Compound, System, Method, Remark, C 1s XPS peak position on a binding-energy scale zeroed at the adsorbate-free surface's vacuum level and calibrated with one measured line [eV]
"dehydrated a-SiO2 (strained, exposed Si sites, 1.4 free OH nm⁻²)", "C atom (in C4H10Ga; bonded to 2 H, C and Ga; one of 2 alike) of reacted GaEt3 (split into C4H10Ga (on O) and C2H5 (on Si)), θ = 0.69 nm⁻²", r2SCAN ΔSCF on r2SCAN+rVV10 geometries, "its lab check passed, but had no case like this; one small patch, and a learned potential made the glass; the surface is metastable, as it has a lower form; other products may be lower", 289.55